Mn-Fe compound MnFe₄ in No. 69
functional: r2SCAN
magnetic moment: 2.03 μB/atom

Sc-Co compound ScCo₂ in No. 194, (101̄0)-oriented surface, 12.4 Å thick
functional: r2SCAN+rVV10
magnetic moment: 0.85 μB/atom

Fe-Co compound Fe₇Co₂ in No. 164, (101̄0)-oriented surface, 10.3 Å thick
functional: r2SCAN
magnetic moment: 2.56 μB/atom

iron cobalt boride Fe₂CoB₂ in No. 127, (1 0 1)-oriented surface, 7.6 Å thick
functional: HSE06
magnetic moment: 1.39 μB/atom

BaAg2VSeS3 in P1
functional: HSE06
magnetic moment: 0.12 μB/atom

cesium potassium chromium telluride Cs₂KCr₃Te₆ in No. 12
functional: HSE06
magnetic moment: 0.75 μB/atom

manganese carbide Mn₄C in No. 221
functional: PBEsol
remark: doubtful
magnetic moment: 0.03 μB/atom

RhCo4Pt3 in C2/m, (010) surface, 5.3 Å film
functional: r2SCAN
magnetic moment: 1.32 μB/atom

nickel vanadium oxide NiVO₄ in No. 12, (0 0 1)-oriented surface, 12.0 Å thick
functional: HSE06
magnetic moment: 0.17 μB/atom

Co-Pt compound Co₇Pt in No. 225
functional: PBEsol
magnetic moment: 1.48 μB/atom

hafnium chromium nitride HfCrN in No. 129, (1 0 0)-oriented surface, 4.6 Å thick
functional: r2SCAN
remark: doubtful
magnetic moment: 0.49 μB/atom

Ir-Co-Ni compound Ir₁₀CoNi in No. 8
functional: PBEsol
magnetic moment: 0.18 μB/atom